DFT results

| crystal | symmetry | system | functional | result |
|---|---|---|---|---|
| Tl<sub>4</sub>SbPBi<sub>2</sub> | I-4, tetragonal | on the lattice of In4SbPBi2 | DFT-r2SCAN | avg. NN distance r<sub>NN</sub> 2.704 Å; average nearest-neighbor distance at the 4-coordinate Tl site 2.813 Å |
| KCaAs | P4/nmm, tetragonal | on the lattice of KCaP | DFT-r2SCAN | avg. NN distance r<sub>NN</sub> 3.011 Å; average nearest-neighbor distance at the 5-coordinate As site 2.972 Å |
| FrCsAgGaCl<sub>6</sub> | F-43m, cubic | on the lattice of FrCsAgInCl6 | DFT-r2SCAN | avg. NN distance r<sub>NN</sub> 2.729 Å; average nearest-neighbor distance at the 6-coordinate Ga site 2.424 Å |
| TaMoCuPt | Pmmm, orthorhombic | on the lattice of TaMoIrPt | DFT-r2SCAN | avg. NN distance r<sub>NN</sub> 2.776 Å; average nearest-neighbor distance at the 12-coordinate Cu site 2.793 Å |